Q: What does r2SCAN+rVV10//rev-vdW-DF2 give for I elimination from adsorbed SiH2I2 to adsorbed SiH2I on Si-terminated TaSi2(10-12) already carrying 6.5 I/nm² (surface cell area 1.53 nm²) (remark: the same calculation in rev-vdW-DF2 missed its lab check on clean surfaces' barriers; the barrier may be far too high, as the path may not begin at the reactant's lowest pose; the layer rearranges into a higher form than its reference, and a lower one may exist; the search may have missed a lower arrangement of the layer; any barrier to entering the layer is left out)?
A: The Ea,app (from the gas-phase reactant) is 2.03 eV.

Task: estimate the r2SCAN+rVV10//rev-vdW-DF2 result for Cl loss from AlCl3* to give AlCl2* and Cl* on the Al-terminated (110) facet of Al3Ta already carrying 15.1 F adatoms per nm² (surface cell area 1.4 nm²) (remark: the same calculation in rev-vdW-DF2 missed its lab check on clean surfaces' barriers; the surface itself rearranges; counts from the reactant's rearranged layer; the search may have missed a lower arrangement of the layer; may include a further rebuilding of the surface; any barrier to entering the layer is left out).
Answer: Ea,app (from the gas-phase reactant) -1.43 eV

Q: What does r2SCAN+rVV10//rev-vdW-DF2 give for the reaction Ti(N(CH3)2)2Cl2* → Ti(N(CH3)2)2Cl* + Cl* on Al-terminated γ-TiAl(110) precovered with 7.3 CH3 per nm² (surface cell area 1.37 nm²) (remark: the same calculation in rev-vdW-DF2 missed its lab check on clean surfaces' barriers; the barrier may be far too high, as the path may not begin at the reactant's lowest pose; the surface itself rearranges; counts from the reactant's rearranged layer; any barrier to entering the layer is left out; the slab's lower magnetic state isn't used)?
A: The Ea,app (from the gas-phase reactant) is -0.02 eV.

Q: What does RPBE//rev-vdW-DF2 give for the reaction Ir(cod)(Cp)* → Ir(cyclo[CCHCHCHCH])(cod)* + H* on Ir(211) precovered with 7.7 NH per nm² (1.82 nm² cell, cod: 1,5-cyclooctadiene) (remark: any barrier to entering the layer is left out; the top lies below the separated reactants or products)?
A: The Ea,app (from the gas-phase reactant) is 1.77 eV.

Task: estimate the optB88-vdW//rev-vdW-DF2 result for the reaction CH3CH(CH3)OH* → CH3CH(CH2)OH* + H* on Rh(111) precovered with 1.9 acac per nm² (1.57 nm² cell, acac: acetylacetonate) (remark: the same calculation in rev-vdW-DF2 missed its lab check on clean surfaces' barriers; any barrier to entering the layer is left out).
Answer: Ea,app (from the gas-phase reactant) -0.32 eV

Q: What does r2SCAN+rVV10//rev-vdW-DF2 give for the reaction Ni(CH2CHCH2)(Cp)* → Ni(CH2CCH2)(Cp)* + H* on Si-terminated NiSi2(111) precovered with 5.2 CH2CHCH2 per nm² (surface cell area 1.15 nm²) (remark: the same calculation in rev-vdW-DF2 missed its lab check on clean surfaces' barriers; the layer has a lower arrangement that the search missed; the surface itself rearranges; counts from the reactant's rearranged layer; the top may be too high, as its layer is in a higher form than the reactant's; the search may have missed a lower arrangement of the layer)?
A: The Ea,app (from the gas-phase reactant) is 1.83 eV.

Task: estimate the optB88-vdW//rev-vdW-DF2 result for the reaction Ni(iPr-amd)2* → Ni(iPr-amd)* + iPr-amd* on Al/Ni-terminated NiAl(110) precovered with 1.8 CH3CH(CH2)CH3 per nm² (1.64 nm² cell, iPr-amd: N,N'-diisopropylacetamidinate) (remark: the same calculation in rev-vdW-DF2 missed its lab check on clean surfaces' barriers; the barrier may be far too high, as the path may not begin at the reactant's lowest pose; the surface itself rearranges; the layer rearranges into a higher form than its reference, and a lower one may exist; any barrier to entering the layer is left out).
Answer: Ea,app (from the gas-phase reactant) -0.81 eV

Q: What does r2SCAN+rVV10//rev-vdW-DF2 give for (CH3)3CNH2* dissociation to (CH3)3CNH* + H* on F/Mo(110) with 10.7 F atoms/nm² (surface cell area 1.12 nm²) (remark: the same calculation in rev-vdW-DF2 missed its lab check on clean surfaces' barriers; the layer has a lower arrangement that the search missed; the layer rearranges into a higher form than its reference, and a lower one may exist; any barrier to entering the layer is left out)?
A: The Ea,app (from the gas-phase reactant) is -0.58 eV.